Computed values

Crystal & Symmetry & Method & Remark & Result \\
\hline
Mn2O3Br & Pnma, No. 62 & HSE06 hybrid DFT & - & maximum absolute site-projected moment within Mn spheres 3.37 Bohr magnetons \\
TaMnSr2O6 & C2/m, No. 12 & r2SCAN+U & - & electron effective mass along the c axis 0.41 mₑ; conduction-band effective mass along b 0.43 mₑ \\
In2BaP2 & P63/mmc, No. 194 & r2SCAN+rVV10 shifted to the HSE06 gap & - & refractive index at 589 nm (E ⊥ c) 3.84; index of refraction along c at a wavelength of 589 nm 4.43 \\
BiBa2O4 & C2, No. 5 & r2SCAN+SOC & - & hole-band spin splitting 2 meV; spin-orbit-induced spin splitting in the conduction band 2 meV \\
V2PuHgO8 & C2/m, No. 12 & r2SCAN meta-GGA & - & me* 24.00 mₑ \\
Bi12Ni4Ba & Im-3, No. 204 & r2SCAN+rVV10 & - & Ba 5d partial density of states at the Fermi level per eV per Ba atom 0.36; Ni 3d partial density of states at the Fermi level per eV per Ni atom 0.76; Bi 6s partial density of states at the Fermi level per eV per Bi atom 0.076; Bi 6p partial density of states at the Fermi level per eV per Bi atom 0.48 \\
Ti10Cu7S20 & Cm, No. 8 & r2SCAN meta-GGA & - & total magnetic moment per atom 0.00 μB per atom \\
In3MgLa4 & I4/mmm, No. 139 & r2SCAN meta-GGA & - & stiffness coefficient c11 84.4 GPa; stiffness coefficient c12 11.6 GPa; stiffness coefficient c13 42.8 GPa; stiffness coefficient c33 56.2 GPa; stiffness coefficient c44 38.7 GPa; stiffness coefficient c66 10.2 GPa \\
In5Sc4Ca & P4/mmm, No. 123 & r2SCAN meta-GGA & - & bulk elastic modulus 62 GPa \\
sodalite-type Al3Li4Si3O12Cl & - & r2SCAN meta-GGA & - & bulk elastic modulus 58 GPa \\
BiO2 (dibismuth tetroxide) & P42/mnm, No. 136 & r2SCAN meta-GGA & - & average interband ε₂ between 800 and 2500 nm 1.3 \\
YScHg & P21/m & r2SCAN meta-GGA & metallic, and in good metals electrons carry most of the heat & B/G 2.32; speed of longitudinal sound waves 3.87 km s⁻¹; speed of sound (transverse waves) 2.03 km s⁻¹; mean sound velocity vm 2.27 km s⁻¹; Debye temperature TD 230 K; minimum lattice thermal conductivity κ_min 0.51 W m⁻¹ K⁻¹ \\